{"formula": "In2Ni3Sb2", "sg": "Cm", "case": "(010) slab, thickness t = 10.2 Å", "xc": "DFT-PBE", "density of states within about 0.2 eV of the Fermi level [states/eV per atom]": 0.595}
{"formula": "STeTi", "sg": "P3m1", "xc": "DFT-PBEsol", "remark": "doubtful", "density of states within about 0.2 eV of the Fermi level [states/eV per atom]": 0.404}
{"formula": "ordered Zr0.2Ti0.8N", "sg": "I4/mmm", "case": "(110) slab, thickness t = 6.4 Å", "xc": "DFT (LDA)", "density of states within about 0.2 eV of the Fermi level [states/eV per atom]": 0.390}
{"formula": "GeSSe", "sg": "P2/m", "case": "sheet, 1 layer", "xc": "PBE+D3(BJ)", "density of states within about 0.2 eV of the Fermi level [states/eV per atom]": 0.148}